At the r²SCAN+rVV10 level, NH on hydroxylated α-Al2O3(0001) with 15.3 bridging OH per nm² (coverage 0.73 per nm², intact) (remark: at best metastable, as a reacted form is lower in r2SCAN+rVV10) shows a Bader charge on the adsorbate (net, positive for electron loss) of -0.37 e, an adsorbate-induced shift of the vacuum level of 0.51 eV and an absolute Hirshfeld spin moment of the adsorbate of 0.00 μ_B.
At the r²SCAN+rVV10 level, AlMe2(OiPr) adsorbed on Si0.5Ge0.5(100)-(2×1), with one Cl on each dimer atom (coverage 0.82 per nm², intact) (remark: one random arrangement of the alloy; at best metastable, as a reacted form is lower in r2SCAN+rVV10) shows a Bader charge on the adsorbate (net, positive for electron loss) of 0.02 e and an adsorbate-induced shift of the vacuum level of 0.21 eV.
At the rev-vdW-DF2 level, adsorbed CCHCHCCHCO on Rh(211) shows a Bader charge on the adsorbate (net) of -0.98 e, a Δφ on adsorption at 1.07 nm² per adsorbate of -0.39 eV and a highest harmonic vibrational frequency of the adsorbate of 3013 cm⁻¹.
At the r²SCAN+rVV10 level, hexafluorobutadiene adsorbed on bare CoSi2(111), ending in a Si-Co-Si trilayer (coverage 0.91 per nm², intact) (remark: at best metastable, as a reacted form is lower in r2SCAN+rVV10) shows a Bader charge on the adsorbate (net, positive for electron loss) of -1.39 e and an adsorption-induced work function change of 0.38 eV.
According to rev-vdW-DF2, HfCp adsorbed on Si-terminated HfSi(210) (axes b < c < a) has a Bader charge on the adsorbate (net) of 0.52 e, a Δφ on adsorption at 1.07 nm² per adsorbate of -0.65 eV and a highest harmonic vibrational frequency of the adsorbate of 3146 cm⁻¹.
At the r²SCAN+rVV10 level, MeCHO adsorbed on hydroxylated monoclinic ZrO2(-111), with 4.5 bridging OH per nm² (coverage 0.75 per nm², intact) (remark: a bond of the surface opens) shows a Bader charge on the adsorbate (net, positive for electron loss) of -0.13 e and an adsorbate-induced shift of the vacuum level of -0.18 eV.
At the r²SCAN+rVV10 level, GaCl3 on an otherwise clean Co(0001) surface (coverage 1.19 per nm², intact) (remark: at best metastable, as a reacted form is lower in r2SCAN+rVV10) shows a Bader charge on the adsorbate (net, positive for electron loss) of -0.52 e, an adsorption-induced work function change of 0.28 eV and an absolute Hirshfeld spin moment of the adsorbate of 0.07 μ_B.
According to rev-vdW-DF2, adsorbed BH on Ru(0001) has a Bader charge on the adsorbate (net) of -0.02 e, a Δφ on adsorption at 1.02 nm² per adsorbate of 0.06 eV and a highest harmonic vibrational frequency of the adsorbate of 2489 cm⁻¹.
At the rev-vdW-DF2 level, Ru(C6H6) on Al-terminated RuAl(100) shows a Bader charge on the adsorbate (net) of -1.63 e, a Δφ on adsorption at 1.07 nm² per adsorbate of -0.17 eV and a highest harmonic vibrational frequency of the adsorbate of 3100 cm⁻¹.
According to r²SCAN+rVV10, Si2H6/Si(100)-(2×1)-F (one F bonded to each dimer atom) (coverage 0.85 per nm², intact) (remark: at best metastable, as a reacted form is lower in r2SCAN+rVV10; some Bader basins are ill defined) has a Bader charge on the adsorbate (net, positive for electron loss) of 0.06 e.
At the rev-vdW-DF2 level, the CH3CHCH3 adsorbate on (021)-oriented C49 TiSi2 terminated by its Si plane (lattice constants a < c < b) shows a Bader charge on the adsorbate (net) of -0.64 e, a Δφ on adsorption at 1.36 nm² per adsorbate of -0.37 eV and a highest harmonic vibrational frequency of the adsorbate of 3000 cm⁻¹.
At the rev-vdW-DF2 level, HBr(ads) on I-precovered Mo(110) with an I areal density of 6.2 × 10^14 cm⁻² (1.12 nm² cell) shows a Bader charge on the adsorbate (net) of -0.13 e, a work function change upon adsorption, ΔΦ of -0.04 eV and a highest harmonic vibrational frequency of the adsorbate of 1379 cm⁻¹.
According to r²SCAN+rVV10, EtOH adsorbed on bare amorphous InGaZnO4 (coverage 0.86 per nm², intact) (remark: one small patch, and a learned potential made the glass) has a Bader charge on the adsorbate (net, positive for electron loss) of 0.04 e and an adsorbate-induced shift of the vacuum level of -0.80 eV.
According to rev-vdW-DF2, atomic Cl adsorbed on Al-terminated θ-CuAl2(001) precovered with 3.4 CH3CH(CH2)CH3 per nm² (1.46 nm² cell) (remark: the surface itself rearranges) has a Bader charge on the adsorbate (net) of -0.82 e, a work function change upon adsorption, ΔΦ of 0.16 eV and a highest harmonic vibrational frequency of the adsorbate of 265 cm⁻¹.
According to r²SCAN+rVV10, BuOH adsorbed on bare β-Mo2N(001) (coverage 0.69 per nm², intact) (remark: the surface is metastable, as it has a lower form) has a Bader charge on the adsorbate (net, positive for electron loss) of -0.05 e and an adsorption-induced work function change of -0.68 eV.
At the r²SCAN+rVV10 level, SiH2(NHtBu)2 adsorbed on a free sheet of graphene (coverage 0.77 per nm², intact) shows a Bader charge on the adsorbate (net, positive for electron loss) of 0.00 e and an adsorption-induced work function change of 0.19 eV.
At the r²SCAN+rVV10 level, HfBr4 adsorbed on bare monoclinic WO3(001) (coverage 0.92 per nm², intact) shows a Bader charge on the adsorbate (net, positive for electron loss) of 0.14 e and an adsorbate-induced shift of the vacuum level of 0.33 eV.
At the rev-vdW-DF2 level, CH3N on Si-terminated Mo5Si3(110) shows a Bader charge on the adsorbate (net) of -1.15 e, a Δφ on adsorption at 1.01 nm² per adsorbate of -0.32 eV and a highest harmonic vibrational frequency of the adsorbate of 2985 cm⁻¹.
At the r²SCAN+rVV10 level, HfBr4 adsorbed on TiN(111), with a full layer of NH in the places of the next N (coverage 1.08 per nm², intact) (remark: an idealized termination) shows a Bader charge on the adsorbate (net, positive for electron loss) of -0.09 e and an adsorption-induced work function change of 3.44 eV.
According to r²SCAN+rVV10, Cl atom adsorbed on the clean Cu(111) surface (coverage 1.14 per nm²) has a Bader charge on the adsorbate (net, positive for electron loss) of -0.55 e, an adsorption-induced work function change of 0.06 eV and an absolute Hirshfeld spin moment of the adsorbate of 0.00 μ_B.
At the r²SCAN+rVV10 level, SiHMe3 adsorbed on Ge(100)-(2×1), with one Cl on each dimer atom (coverage 0.78 per nm², intact) shows a Bader charge on the adsorbate (net, positive for electron loss) of 0.00 e and an adsorbate-induced shift of the vacuum level of 0.14 eV.
According to r²SCAN+rVV10, Ta(NtBu)(NEt2)3 adsorbed on fluorinated monoclinic HfO2(-111), with 18.3 F per nm² (coverage 0.57 per nm², intact) (remark: the surface is metastable, as it has a lower form; a bond of the surface opens) has a Bader charge on the adsorbate (net, positive for electron loss) of 0.41 e and an adsorbate-induced shift of the vacuum level of -1.77 eV.
According to rev-vdW-DF2, Si2 on Si-terminated NiSi2(111) (remark: an adsorbate's atoms are at most weakly bonded to each other; some starts fell apart, so it may be short-lived) has a Bader charge on the adsorbate (net) of 0.41 e, a Δφ on adsorption at 1.15 nm² per adsorbate of 0.05 eV and a highest harmonic vibrational frequency of the adsorbate of 293 cm⁻¹.
At the rev-vdW-DF2 level, atomic H adsorbed on Ni/Si-terminated NiSi(111) precovered with 5.2 H per nm² (1.16 nm² cell) (remark: the layer rearranges into a higher form than its reference, and a lower one may exist; the search may have missed a lower arrangement of the layer) shows a Bader charge on the adsorbate (net) of -0.62 e, a work function change upon adsorption, ΔΦ of 0.00 eV and a highest harmonic vibrational frequency of the adsorbate of 2018 cm⁻¹.